{"formula": "monoclinic hafnium(IV) oxide", "case": "Hf-site As (As_Hf), net magnetization 1 μB (q = -2), 0 μB (q = -3)", "xc": "HSE", "remark": "one charge is never the lowest (negative U); the same atoms are lower as another defect; such energies were too low in their lab check", "Franck-Condon photoionization energy for electron release from charge -3 [eV]": 1.86}
{"formula": "alpha-quartz silicon(IV) oxide", "case": "Mg–H defect pair (Mg_Si–Hᵢ), net magnetization 1 μB (q = -2), 0 μB (q = -3)", "xc": "HSE", "remark": "one charge is never the lowest (negative U); the pair isn't bound at some charges; an unsure charge correction; such energies were too low in their lab check", "Franck-Condon photoionization energy for electron release from charge -3 [eV]": 4.61, "E_em^vert (h⁺ capture, initial q = -3) [eV]": 3.21}
{"formula": "monoclinic zirconium(IV) oxide", "case": "O-site S (S_O), 3-fold Zr-coordinated O site, mean distance 2.09 Å, total magnetic moment 1 μB for q = +5 and 0 μB for q = +4, metastable configuration for q = +4", "xc": "HISS", "remark": "it has rearranged away from the named sites; one charge is never the lowest (negative U); an unsure charge correction; the host also self-traps holes; such values missed their lab check", "vertical optical transition energy for hole ionization at q = +5 [eV]": 2.30}
{"formula": "β-trisilicon tetranitride", "sg": "P6₃/m", "case": "Si-site Re (Re_Si), total magnetization (μB): 0 for q = -1, 1 for q = -2, metastable minimum for q = -2", "xc": "r²SCAN", "remark": "one charge is never the lowest (negative U); such energies were too low in their lab check", "Franck-Condon photoionization energy for electron release from charge -2 [eV]": 1.63, "E_em^vert (h⁺ capture, initial q = -2) [eV]": 3.35}
{"formula": "CuAu-I ordered InGaAs2", "sg": "P-4m2", "case": "vacancy of In, net spin 2 μB at charge -1 and 1 μB at charge -2", "xc": "HISS", "remark": "such values missed their lab check", "Franck-Condon photoionization energy for electron release from charge -2 [eV]": 0.49, "E_em^vert (h⁺ capture, initial q = -2) [eV]": 0.46}
{"formula": "4H-carborundum", "case": "interstitial Pt atom (Ptᵢ), net magnetization 0 μB (q = 0), 1 μB (q = -1)", "xc": "r²SCAN", "remark": "such energies were too low in their lab check", "Franck-Condon photoionization energy for electron release from charge -1 [eV]": 0.96, "E_em^vert (h⁺ capture, initial q = -1) [eV]": 1.65}
{"formula": "diamond cubic elemental silicon", "case": "Ga–C defect pair (Ga_Si–Cᵢ), total magnetization (μB): 1 for q = 0, 0 for q = -1, metastable minimum for q = -1", "xc": "DD-r²SCAN", "remark": "such values missed their lab check", "Franck-Condon photoionization energy for electron release from charge -1 [eV]": 0.19, "E_em^vert (h⁺ capture, initial q = -1) [eV]": 0.96, "vertical optical transition energy for hole ionization at q = 0 [eV]": 1.11}
{"formula": "wurtzite gallium mononitride", "sg": "P6₃mc", "case": "N antisite on the Ga site (N_Ga), net magnetization 1 μB (q = -1), 2 μB (q = -2)", "xc": "r²SCAN", "remark": "the spin is unsure; such energies were too low in their lab check", "Franck-Condon photoionization energy for electron release from charge -2 [eV]": 0.77, "E_em^vert (h⁺ capture, initial q = -2) [eV]": 1.60}
{"formula": "indium gallium zinc oxide", "sg": "P2/m", "case": "In-site W (W_In), cations ordered, In site, first shell of 6 O with mean distance 2.19 Å, m_tot = 0 μB at q = +3 and 1 μB at q = +2", "xc": "r²SCAN", "remark": "such energies were too low in their lab check", "Franck-Condon photoionization energy for electron release from charge +2 [eV]": 1.48, "E_em^vert (h⁺ capture, initial q = +2) [eV]": 0.31}
{"formula": "β-gallium sesquioxide", "sg": "C2/m", "case": "interstitial N atom (Nᵢ), total magnetization (μB): 0 for q = +3, 1 for q = +2, metastable minimum for q = +3", "xc": "HSE", "remark": "the same atoms are lower as another defect; the host also self-traps holes; such energies were too low in their lab check", "vertical optical transition energy for hole ionization at q = +3 [eV]": 2.90}
{"formula": "alpha-aluminum(III) oxide", "sg": "R-3c", "case": "O self-interstitial (Oᵢ), net magnetization 0 μB (q = 0), 1 μB (q = -1)", "xc": "HISS", "remark": "one charge is never the lowest (negative U); such values missed their lab check", "Franck-Condon photoionization energy for electron release from charge -1 [eV]": 7.56, "E_em^vert (h⁺ capture, initial q = -1) [eV]": 1.88}
{"formula": "sinoite (disilicon dinitride oxide)", "case": "vacancy on the Si sublattice (V_Si), total magnetization (μB): 0 for q = -2, 1 for q = -3, metastable minimum for q = -2", "xc": "r²SCAN", "remark": "a lower electronic state was found; such energies were too low in their lab check", "Franck-Condon photoionization energy for electron release from charge -3 [eV]": 4.16, "E_em^vert (h⁺ capture, initial q = -3) [eV]": 1.46}
{"formula": "diamond-cubic germanium", "case": "Ni at a substitutional site (Ni_Ge), net magnetization 1 μB (q = -1), 2 μB (q = -2)", "xc": "r²SCAN", "remark": "the spin is unsure; such energies were too low in their lab check", "Franck-Condon photoionization energy for electron release from charge -2 [eV]": 0.12, "E_em^vert (h⁺ capture, initial q = -2) [eV]": 0.32, "vertical optical transition energy for hole ionization at q = -1 [eV]": 0.40}
{"formula": "w-aluminium nitride", "case": "vacancy on the N sublattice (V_N), net magnetization 0 μB (q = -1), 1 μB (q = -2)", "xc": "HSE", "remark": "the spin is unsure; a lower electronic state was found; such energies were too low in their lab check", "Franck-Condon photoionization energy for electron release from charge -2 [eV]": 1.21, "E_em^vert (h⁺ capture, initial q = -2) [eV]": 4.38}
{"formula": "boron nitride", "sg": "F-43m", "case": "N-site O (O_N), net magnetization 0 μB (q = +1), 1 μB (q = 0)", "xc": "HSE", "remark": "one charge is never the lowest (negative U); such energies were too low in their lab check", "Franck-Condon photoionization energy for electron release from charge 0 [eV]": 1.38, "E_em^vert (h⁺ capture, initial q = 0) [eV]": 4.41}